formula, symmetry, functional, remark, result
Mo3O8Zn2, "P63mc, no. 186", r2SCAN and r2SCAN+U, signs depend on the cell's orientation, electrons' part of the Pockels coefficient (r51) 1.42 pm/V; electrons' part of the Pockels coefficient (r13) 0.91 pm/V; electrons' part of the Pockels coefficient (r33) -0.48 pm/V
F4GeMg, "C2, no. 5", r2SCAN and r2SCAN+rVV10, signs depend on the cell's orientation, electrons' part of the Pockels coefficient (r61) 0.20 pm/V; electrons' part of the Pockels coefficient (r41) -0.14 pm/V; electrons' part of the Pockels coefficient (r43) -0.08 pm/V; electrons' part of the Pockels coefficient (r52) -0.15 pm/V; electrons' part of the Pockels coefficient (r22) 0.73 pm/V; electrons' part of the Pockels coefficient (r12) 0.21 pm/V
HgCd2S3, Cc, r2SCAN and r2SCAN+rVV10, signs depend on the cell's orientation, electrons' part of the Pockels coefficient (r33) 3.80 pm/V; electrons' part of the Pockels coefficient (r21) 2.68 pm/V; electrons' part of the Pockels coefficient (r62) 2.67 pm/V; electrons' part of the Pockels coefficient (r11) -2.64 pm/V; electrons' part of the Pockels coefficient (r23) -1.92 pm/V; electrons' part of the Pockels coefficient (r51) -1.85 pm/V
Co4CuGaS8, "F-43m, no. 216", r²SCAN, signs depend on the cell's orientation, electrons' part of the Pockels coefficient (r41) -0.56 pm/V
AgC4N3, Ima2, r2SCAN and r2SCAN+rVV10, signs depend on the cell's orientation, electrons' part of the Pockels coefficient (r23) -0.70 pm/V; electrons' part of the Pockels coefficient (r33) -0.13 pm/V; electrons' part of the Pockels coefficient (r13) 0.33 pm/V; electrons' part of the Pockels coefficient (r42) -0.51 pm/V; electrons' part of the Pockels coefficient (r51) 0.36 pm/V
AgCu2PS4, "I-42m, no. 121", r²SCAN, signs depend on the cell's orientation, electrons' part of the Pockels coefficient (r41) 1.59 pm/V; electrons' part of the Pockels coefficient (r63) 1.58 pm/V
OSn, "Pmn21, no. 31", r2SCAN and r2SCAN+rVV10, signs depend on the cell's orientation, electrons' part of the Pockels coefficient (r23) 0.06 pm/V; electrons' part of the Pockels coefficient (r42) 0.07 pm/V; electrons' part of the Pockels coefficient (r33) 0.07 pm/V; electrons' part of the Pockels coefficient (r51) 1.32 pm/V; electrons' part of the Pockels coefficient (r13) 1.00 pm/V
BaO6PtTe, "P312, no. 149", r²SCAN, signs depend on the cell's orientation, electrons' part of the Pockels coefficient (r22) -0.51 pm/V; electrons' part of the Pockels coefficient (r41) 0.00 pm/V
Ag2BaSe4Si, "I222, no. 23", r2SCAN and r2SCAN+rVV10, signs depend on the cell's orientation, electrons' part of the Pockels coefficient (r41) -0.86 pm/V; electrons' part of the Pockels coefficient (r52) -0.81 pm/V; electrons' part of the Pockels coefficient (r63) -0.73 pm/V
ZnIn3AsTe4, P1, r2SCAN and r2SCAN+rVV10, signs depend on the cell's orientation, electrons' part of the Pockels coefficient (r53) -4.19 pm/V; electrons' part of the Pockels coefficient (r31) -4.24 pm/V; electrons' part of the Pockels coefficient (r62) 3.85 pm/V; electrons' part of the Pockels coefficient (r21) 3.83 pm/V; electrons' part of the Pockels coefficient (r63) -3.02 pm/V; electrons' part of the Pockels coefficient (r41) -3.05 pm/V
Ag2BeSiTe4, "I-4, no. 82", r2SCAN and r2SCAN+rVV10, signs depend on the cell's orientation, electrons' part of the Pockels coefficient (r41) -4.35 pm/V; electrons' part of the Pockels coefficient (r63) -4.26 pm/V; electrons' part of the Pockels coefficient (r13) -1.29 pm/V; electrons' part of the Pockels coefficient (r51) -1.32 pm/V
KCd(CO3)F, P-6c2, r²SCAN, signs depend on the cell's orientation, electrons' part of the Pockels coefficient (r22) -1.63 pm/V
MgCdS2, I-42d, r²SCAN, signs depend on the cell's orientation, electrons' part of the Pockels coefficient (r63) -1.31 pm/V; electrons' part of the Pockels coefficient (r41) -1.31 pm/V
SrAu2GeSe2S2, C2, r2SCAN and r2SCAN+rVV10, signs depend on the cell's orientation, electrons' part of the Pockels coefficient (r61) 2.03 pm/V; electrons' part of the Pockels coefficient (r43) -1.26 pm/V; electrons' part of the Pockels coefficient (r12) 1.71 pm/V; electrons' part of the Pockels coefficient (r41) 0.21 pm/V; electrons' part of the Pockels coefficient (r63) 0.02 pm/V; electrons' part of the Pockels coefficient (r32) -0.98 pm/V
GeNb2O6, "Cc, no. 9", r²SCAN, signs depend on the cell's orientation, electrons' part of the Pockels coefficient (r13) 0.59 pm/V; electrons' part of the Pockels coefficient (r53) 0.63 pm/V; electrons' part of the Pockels coefficient (r11) 0.27 pm/V; electrons' part of the Pockels coefficient (r51) 0.64 pm/V; electrons' part of the Pockels coefficient (r62) 0.20 pm/V; electrons' part of the Pockels coefficient (r42) -0.08 pm/V
Br7Nb3S, "P3m1, no. 156", r2SCAN and r2SCAN+rVV10, signs depend on the cell's orientation, electrons' part of the Pockels coefficient (r33) 25.3 pm/V; electrons' part of the Pockels coefficient (r51) -2.16 pm/V; electrons' part of the Pockels coefficient (r13) -1.52 pm/V; electrons' part of the Pockels coefficient (r22) 0.09 pm/V
GeHgSe4Sr, "Ama2, no. 40", r2SCAN and r2SCAN+rVV10, signs depend on the cell's orientation, electrons' part of the Pockels coefficient (r33) -0.85 pm/V; electrons' part of the Pockels coefficient (r23) 2.67 pm/V; electrons' part of the Pockels coefficient (r13) -1.95 pm/V; electrons' part of the Pockels coefficient (r42) 2.13 pm/V; electrons' part of the Pockels coefficient (r51) -1.36 pm/V
La2Cu2O2TeSe, P4mm, r²SCAN, signs depend on the cell's orientation, electrons' part of the Pockels coefficient (r51) -0.21 pm/V; electrons' part of the Pockels coefficient (r33) 0.29 pm/V; electrons' part of the Pockels coefficient (r13) -0.18 pm/V
tolovkite (IrSSb), -, r²SCAN, signs depend on the cell's orientation, electrons' part of the Pockels coefficient (r41) 0.30 pm/V
ZnIn2GeN4, I-42m, r²SCAN, signs depend on the cell's orientation, electrons' part of the Pockels coefficient (r63) -0.48 pm/V; electrons' part of the Pockels coefficient (r41) -0.49 pm/V
KLaO12P4, "P21, no. 4", r²SCAN, signs depend on the cell's orientation, electrons' part of the Pockels coefficient (r32) 0.22 pm/V; electrons' part of the Pockels coefficient (r43) 0.23 pm/V; electrons' part of the Pockels coefficient (r12) 0.05 pm/V; electrons' part of the Pockels coefficient (r22) -0.18 pm/V; electrons' part of the Pockels coefficient (r41) -0.03 pm/V; electrons' part of the Pockels coefficient (r63) -0.03 pm/V
InSbSe, "Pm, no. 6", r2SCAN and r2SCAN+rVV10, signs depend on the cell's orientation, electrons' part of the Pockels coefficient (r33) 0.37 pm/V; electrons' part of the Pockels coefficient (r11) 2.16 pm/V; electrons' part of the Pockels coefficient (r62) -1.34 pm/V; electrons' part of the Pockels coefficient (r53) -0.70 pm/V; electrons' part of the Pockels coefficient (r21) -1.02 pm/V; electrons' part of the Pockels coefficient (r13) 0.46 pm/V
AsO24P6Ta3, "R3, no. 146", r²SCAN, signs depend on the cell's orientation, electrons' part of the Pockels coefficient (r33) -0.64 pm/V; electrons' part of the Pockels coefficient (r13) 0.20 pm/V; electrons' part of the Pockels coefficient (r51) 0.21 pm/V; electrons' part of the Pockels coefficient (r11) 0.06 pm/V; electrons' part of the Pockels coefficient (r41) 0.00 pm/V; electrons' part of the Pockels coefficient (r22) 0.35 pm/V
Ag5Cl2PS4, "Amm2, no. 38", r²SCAN, signs depend on the cell's orientation, electrons' part of the Pockels coefficient (r33) 0.10 pm/V; electrons' part of the Pockels coefficient (r51) -0.64 pm/V; electrons' part of the Pockels coefficient (r42) 0.97 pm/V; electrons' part of the Pockels coefficient (r23) 0.88 pm/V; electrons' part of the Pockels coefficient (r13) -0.63 pm/V